DFT results

At the r²SCAN+rVV10 level, Mg2 Se1 Te4 Zn3 (R3m, No. 160) shows a theoretical smallest direct gap of 1.790 eV.
According to HSE06, ZrScRh10 (C2/m) (-2.25% uniaxial strain along [100]) has a volume of 14.3 Å³/atom.